We ran r²SCAN on cubic BaZrF$_6$ [Fm$\bar{3}$m, cubic] and found that its median energy of the optical transitions is 12.53 eV. We ran GGA-PBEsol on tetragonal Mn$_2$CuGaN [P4/mmm, tetragonal] (remark: not the ground state) and found that its reflectance at 589 nm is 45.92 %, its refractive index at 589 nm is 3.434, its extinction coefficient at 589 nm is 2.395, its refractive index at 193 nm is 1.367 and its extinction coefficient at 193 nm is 2.264.